First-principles data

1. B3N2P (I-4m2), (100) surface, 6.9 Å film: rev-vdW-DF2 (remark: doubtful: it includes the strain energy of another functional's geometry) specific surface energy 1.62 J m-2
2. V3ZrC4(11-20) surface (R-3m), d_slab = 4.5 Å: LDA N(E) within ~0.2 eV of E_F 0.576 states/eV per atom